First-principles data

DFT-HSE06 predicts that the (100) surface plane of Cd₃SnSe₄ in I-42m, no. 121 (15.6 Å thick layer) has an electron affinity of 4.8 eV.

rVV10 gives an ultrathin sheet of BiSb₃S₃Te₃ in Pm, no. 6 (1 ML) (remark: doubtful) an electron affinity of 4.8 eV.

N12-SX predicts that a sheet of HfTe5 in Cm (2 layers) has an electron affinity of 4.0 eV.

TM gives an ultrathin sheet of TiMn₂S₆ in C2/m, no. 12 (1 ML) an electron affinity of 5.7 eV.

DFT-PBEsol predicts that the (010) surface of CuHgO2 in C2/m (9.0 Å film) has an electron affinity of 4.7 eV.

DFT-HSE06 gives the (110) surface plane of Sr₂Ru₃O₈ in C2/m, no. 12 (16.2 Å thick layer) an electron affinity of 3.0 eV.

DFT-PBEsol predicts that an ultrathin sheet of C₃NH₅Br has an electron affinity of 2.9 eV.

HSE12s predicts that the (010) surface plane of Cs₂TeO₂F₄ in C2/m, no. 12 (6.3 Å thick layer) has an electron affinity of 1.6 eV.

r2SCAN+D3(BJ) predicts that an ultrathin sheet of TiGeTe₄ has an electron affinity of 4.1 eV.

BEEF-vdW gives the (100) surface of BaZnP in C2/m (11.4 Å film) an electron affinity of 3.2 eV.

HISS+SOC predicts that the (100) surface plane of Cs₂CuAuBr₆ in I4/mmm, no. 139 (3.8 Å thick layer) has an electron affinity of 4.7 eV.

DFT (LDA) gives a sheet of TiBr2 in C2/m (3 layers) an electron affinity of 4.3 eV.

mBEEF gives the (001) surface plane of LiInSi₂O₆ clinopyroxene (10.1 Å thick layer) an electron affinity of 4.1 eV.

HISS predicts that the (100) surface plane of BaCoTe₂O₈ in C2/m, no. 12 (8.4 Å thick layer) has an electron affinity of 4.4 eV.

DFT-HSE06 gives the (110) surface plane of Ba₂EuReO₆ in Fm-3m, no. 225 (11.9 Å thick layer) (remark: not the ground state; doubtful) an electron affinity of 3.0 eV.

PBEsol+U gives the (100) surface plane of CaHfV₂O₈ in I-4m2, no. 119 (7.0 Å thick layer) an electron affinity of 4.2 eV.